Simulation summary

r²SCAN+rVV10 run on Y2GaTe (space group Cmcm), neutral tellurium vacancy finished: ΔM_tot per vacancy = 1.76 μ_B
DFT-r2SCAN run on Na5H7Se4O18 (space group P-1), neutral O vacancy finished: ΔM_tot per vacancy = 0.00 μ_B
DFT-r2SCAN run on Sc6WO12 (space group R-3), neutral scandium vacancy finished: ΔM_tot per vacancy = 1 μ_B
r²SCAN+rVV10 run on BiCuTe2 (space group P3m1), neutral bismuth vacancy finished: ΔM_tot per vacancy = 0.00 μ_B
DFT-r2SCAN run on Ca2BiO2(AsO4) (space group Cmc21), neutral bismuth vacancy finished: ΔM_tot per vacancy = 1 μ_B
r²SCAN+rVV10 run on Nb3WSe8 (space group Cm), neutral Se vacancy finished: ΔM_tot per vacancy = -0.51 μ_B
DFT-r2SCAN run on LiSmO2 (space group P21/c), neutral oxygen vacancy (remark: 4f moments left out) finished: ΔM_tot per vacancy = 0.00 μ_B
DFT-r2SCAN run on Li2MgSiO4 (lithium magnesium orthosilicate) (space group Pc), neutral oxygen vacancy finished: ΔM_tot per vacancy = 0.00 μ_B
r²SCAN+rVV10 run on K2CdTe2 (space group Ibam), neutral tellurium vacancy finished: ΔM_tot per vacancy = 0.00 μ_B
r²SCAN+rVV10 run on MgHgCd2Te4 (space group I-42m), neutral cadmium vacancy finished: ΔM_tot per vacancy = 0.00 μ_B
DFT-PBEsol run on La3IrGe2 (space group Pnma), neutral lanthanum vacancy finished: ΔM_tot per vacancy = 0.00 μ_B
DFT-r2SCAN run on KScO2 (space group R-3m), neutral oxygen vacancy finished: ΔM_tot per vacancy = 0.00 μ_B
DFT-r2SCAN run on YNiSi (space group Pnma), neutral nickel vacancy finished: ΔM_tot per vacancy = 0.00 μ_B
DFT-r2SCAN run on CrO3 (chromium trioxide) (space group Ama2), neutral oxygen vacancy finished: ΔM_tot per vacancy = 2 μ_B
DFT-r2SCAN run on Ca4N2S (space group Cmcm), neutral N vacancy finished: ΔM_tot per vacancy = 1 μ_B
DFT-r2SCAN run on LiSnTe2 (space group C2/c), neutral Sn vacancy finished: ΔM_tot per vacancy = 0.00 μ_B